Crystal & Symmetry & Theory & Remark & Result \\
\hline
tetragonal LiAgGa2S4 & I-42m, No. 121 & DFT-PBEsol & doubtful & directionally averaged hole effective mass (harmonic mean) 0.861 mₑ \\
monoclinic Al4Si4As3P & Cm, No. 8 & DFT-PBEsol & - & directionally averaged hole effective mass (harmonic mean) 0.245 mₑ; shear modulus (VRH average) 45.97 GPa; modulus of elasticity (Hill average) 115.7 GPa; highest Γ-point phonon frequency of the simulation cell 473.2 1/cm; mixing energy relative to AlSiP and AlSiAs in the P3m1 structure 0.366 meV per atom; ν_VRH 0.258 \\
RbAlBrCl5 & P1 & DFT-PBEsol & doubtful & directionally averaged hole effective mass (harmonic mean) 6.763 mₑ \\
Zr3Pt3Ge2C & I-4m2 & mBEEF & - & directionally averaged hole effective mass (harmonic mean) 0.348 mₑ \\
triclinic Sr2In2Si2PN5 & P1, No. 1 & DFT-r2SCAN & - & directionally averaged hole effective mass (harmonic mean) 1.668 mₑ \\
rhombohedral MgSc2Se4 & R-3m, No. 166 & vdW-DF3-opt2 & - & directionally averaged hole effective mass (harmonic mean) 1.308 mₑ \\
tetragonal AlB2N2P & I-4m2, No. 119 & DFT (LDA) & - & directionally averaged hole effective mass (harmonic mean) 0.395 mₑ \\
monoclinic BaCaSn2Te4 & P2/m, No. 10 & DFT-r2SCAN & - & directionally averaged hole effective mass (harmonic mean) 0.264 mₑ \\
Mg2Sn2SSe3 & Pmm2 & MN15-L & - & directionally averaged hole effective mass (harmonic mean) 0.291 mₑ \\
monoclinic Li3Au3H4F2 & Cm, No. 8 & TASK & doubtful & directionally averaged hole effective mass (harmonic mean) 0.356 mₑ \\
rhombohedral Rb4HgP2 & R-3m, No. 166 & DFT-r2SCAN & - & directionally averaged hole effective mass (harmonic mean) 2.051 mₑ \\
orthorhombic CaSnPb3S5 & Imm2, No. 44 & DFT-r2SCAN & - & directionally averaged hole effective mass (harmonic mean) 0.247 mₑ \\
tetragonal SrAl2Po4 & I422, No. 97 & DFT-r2SCAN & - & directionally averaged hole effective mass (harmonic mean) 0.228 mₑ \\
tetragonal BaZrN2 & I-42d, No. 122 & DFT-PBEsol & - & directionally averaged hole effective mass (harmonic mean) 0.885 mₑ; shear modulus (VRH average) 27.83 GPa; modulus of elasticity (Hill average) 75.33 GPa; C11 182.6 GPa; C12 67.81 GPa; C13 72.48 GPa \\
RbNaAg2Se2 & P-3m1 & DFT-r2SCAN & - & directionally averaged hole effective mass (harmonic mean) 0.158 mₑ \\
monoclinic Cs2ThBr2I4 & C2/m, No. 12 & DFT-PBEsol & doubtful & directionally averaged hole effective mass (harmonic mean) 1.397 mₑ \\